First-principles data

At the DFT-PBEsol level, anatase TiO$_2$:Y,Mo (2 Y and 1 Mo at Ti sites, 16-formula-unit cell) (most stable arrangement identified, P1 cell fully relaxed at 0 GPa, ideal anatase axis convention with a ≤ b) (remark: the same calculation in PBEsol on the r2SCAN+rVV10 structure missed its lab check) shows an ε$_∞$ along a of 6.21, an ε$_∞$ along b of 6.09 and a high-frequency dielectric constant along c of 5.67. According to DFT-PBEsol, a perovskite cell of 8 SrZrO$_3$ units with co-substitution of 1 Zr by Al and 1 O by F (most favorable arrangement found, cell and ions relaxed, space group P1, referred to pseudo-cubic axes a ≤ b ≤ c) (remark: the same calculation in PBEsol on the r2SCAN+rVV10 structure missed its lab check) has an ε$_∞$ along a of 4.50, an ε$_∞$ along b of 4.51 and a high-frequency dielectric constant along c of 4.45. At the DFT-PBEsol level, a (111) superlattice of rock-salt MgO and CaO (3 and 1 cation planes in turn, stress-free, space group R-3m, pseudocubic axes a ≤ b ≤ c) (remark: the same calculation in PBEsol on the r2SCAN+rVV10 structure missed its lab check) shows an ε$_∞$ along a of 3.46, an ε$_∞$ along b of 3.46 and a high-frequency dielectric constant along c of 3.46. According to DFT-PBEsol, TiO$_2$:W (rutile, 2 W_Ti and 1 V_Ti in 16 formula units) (putative ground state (lowest found), stress-free, Fmm2, axes of the ideal rutile cell, a ≤ b) (remark: the same calculation in PBEsol on the r2SCAN+rVV10 structure missed its lab check) has an ε$_∞$ along a of 7.08, an ε$_∞$ along b of 7.08 and a high-frequency dielectric constant along c of 7.92. According to DFT (LDA), perovskite KTaO3 ((111) film at 0% biaxial strain, space group Pm-3m, pseudocubic axes a ≤ b ≤ c) (remark: the same calculation in PBEsol on the r2SCAN+rVV10 structure missed its lab check) has an ε$_∞$ along a of 5.48, an ε$_∞$ along b of 5.48 and a high-frequency dielectric constant along c of 5.48. According to PBEsol on r2SCAN+rVV10 geometries, a perovskite (BaZrO$_3$)_8 cell with In occupying 1 and Ta occupying 1 of the Zr positions (lowest-energy configuration found, zero stress, space group P-1, pseudocubic axes with a ≤ b ≤ c) (remark: this method missed its lab check; its symmetry isn't settled) has an ε$_∞$ along a of 4.91, an ε$_∞$ along b of 4.91 and a high-frequency dielectric constant along c of 4.90. According to PBEsol on r2SCAN+rVV10 geometries, Sr$_4$Ti$_3$O$_{10}$:La,Na (RP structure, 1 La_Sr and 1 Na_Sr per 2 f.u.) (lowest-energy configuration found, zero stress, SG P1, ideal RP-cell axes a ≤ b) (remark: this method missed its lab check; the Ruddlesden-Popper cell can't hold tilts that may lower it) has an ε$_∞$ along a of 5.68, an ε$_∞$ along b of 5.66 and a high-frequency dielectric constant along c of 5.28. According to DFT-PBEsol, the 8-formula-unit perovskite BaZrO$_3$ cell containing 2 Bi in place of Ba and 1 vacant Ba site (lowest-energy configuration found, zero stress, space group P4mm, pseudocubic axes with a ≤ b ≤ c) (remark: the same calculation in PBEsol on the r2SCAN+rVV10 structure missed its lab check) has an ε$_∞$ along a of 4.98, an ε$_∞$ along b of 4.98 and a high-frequency dielectric constant along c of 4.99. According to DFT-PBEsol, a perovskite cell of 8 BaTiO$_3$ units with co-substitution of 4 Ba by Sr and 4 Ti by Hf (one quasirandom arrangement, vanishing stress tensor, sp. gr. P1, pseudocubic directions labeled so that a ≤ b ≤ c) (remark: the same calculation in PBEsol on the r2SCAN+rVV10 structure missed its lab check) has an ε$_∞$ along a of 5.18, an ε$_∞$ along b of 5.16 and a high-frequency dielectric constant along c of 5.18. According to DFT-PBEsol, a (110) superlattice composed of the perovskites BaTiO$_3$ and BaZrO$_3$ (alternating layers 1 and 1 cation planes thick, unstressed, P4mm structure, pseudocubic setting with a ≤ b) (remark: the same calculation in PBEsol on the r2SCAN+rVV10 structure missed its lab check) has an ε$_∞$ along a of 5.48, an ε$_∞$ along b of 5.48 and a high-frequency dielectric constant along c of 5.08. According to DFT-PBEsol, a perovskite (BaTiO$_3$)_8 cell with Al occupying 1 and Nb occupying 1 of the Ti positions (zero-stress geometry with Cm symmetry, lowest-energy atomic arrangement found, axes chosen so that a$_{pc}$ ≤ b$_{pc}$ ≤ c$_{pc}$) (remark: the same calculation in PBEsol on the r2SCAN+rVV10 structure missed its lab check) has an ε$_∞$ along a of 5.89, an ε$_∞$ along b of 5.89 and a high-frequency dielectric constant along c of 5.82. According to DFT (LDA), the Ca$_4$Zr$_3$O$_{10}$ member of the Ruddlesden-Popper homologous series ((001) epilayer, biaxial strain -2%, SG P21/c, ideal R-P axes, a ≤ b) (remark: the same calculation in PBEsol on the r2SCAN+rVV10 structure missed its lab check; the Ruddlesden-Popper cell can't hold tilts that may lower it) has an ε$_∞$ along a of 4.49, an ε$_∞$ along b of 4.49 and a high-frequency dielectric constant along c of 4.42.